First-principles data

According to r²SCAN, Tb4FeGa6Ge6 in Im-3m has a formation enthalpy of -0.5 eV atom⁻¹.

At the r²SCAN level, V5Co in Cmmm shows an average volume per atom of 13 Å³/atom.

At the r²SCAN level, SrZnIn3 in I4mm shows a total magnetic moment per atom of 0.0 Bohr magnetons per atom.

According to r²SCAN, WCr2(103) in I4/mmm (no spin) has a vacuum work function of 4.9 eV.

According to r²SCAN, a neutral N vacancy in Ti2CN in P4/mmm (N-rich) has a defect formation energy of 3.0 eV.

According to the study of adsorption in HSE06+D4 (starting from r2SCAN's structures), Pd3P(110) in Pnma has an O adsorption energy (HSE06+D4) of 0.46 eV.

According to HSE, Ca4BiBr5 in Cmmm has a theoretical lowest direct bandgap of 2.39 eV and a theoretical SOC-corrected band gap of 1.95 eV.

At the G0W0 with spin-orbit coupling level, Ba3Se2O9 in P63/mmc shows a theoretical bandgap of 4.8 eV.